Simulation summary

Cs₄FeO₃ (P-1); r2SCAN+U+rVV10 shifted to the HSE06 gap; n (λ = 589 nm, E at 56° to a): 1.98; n at 589 nm along the indicatrix axis 35° from the crystallographic c axis: 2.03; n (λ = 589 nm, E at 40° to a): 2.04
CsKNaBi (P-3m1); r2SCAN+rVV10 shifted to the HSE06 gap; n(E ⊥ c) at 589 nm: 2.76; real part of the refractive index for E ∥ c at 589 nm: 3.00
Rb₃CeTb₃Se₈ (R-3m); r2SCAN+rVV10 shifted to the HSE06 gap; n(E ⊥ c) at 589 nm: 2.64; real part of the refractive index for E ∥ c at 589 nm: 2.26
CuInZrSe₃ (P2₁/m); r2SCAN shifted to the HSE06 gap; n (λ = 589 nm, E at 6° to a): 3.85; refractive index at 589 nm for light polarized along b: 4.15; refractive index at 589 nm nearly normal to the ab plane: 5.35
Cu₂AlBS₄ (I-4); r2SCAN shifted to the HSE06 gap; n(E ⊥ c) at 589 nm: 2.64; real part of the refractive index for E ∥ c at 589 nm: 2.62
AgCrZrS₄ (Imma); r2SCAN shifted to the HSE06 gap; refractive index at 589 nm for light polarized along a: 3.50; refractive index at 589 nm for light polarized along b: 3.64; real part of the refractive index for E ∥ c at 589 nm: 3.49
CsAgBrCl (P4/nmm); r2SCAN+rVV10 shifted to the HSE06 gap; n(E ⊥ c) at 589 nm: 1.85; real part of the refractive index for E ∥ c at 589 nm: 1.82
C₃H₁₆As₂N₂O₈ (C2/c); r2SCAN+rVV10 shifted to the HSE06 gap; refractive index at 589 nm nearly normal to the ab plane: 1.61; refractive index at 589 nm for light polarized along b: 1.62; n (λ = 589 nm, E at 3° to a): 1.64